Simulation summary

cesium actinium mercury selenide (CsAcHgSe₃) (Cmcm)
functional: r²SCAN+rVV10
nearest-neighbour bond length d(Hg–Se): 2.62 angstrom
nearest-neighbour bond length d(Ac–Se): 3.09 angstrom
nearest-neighbour bond length d(Cs–Se): 3.61 angstrom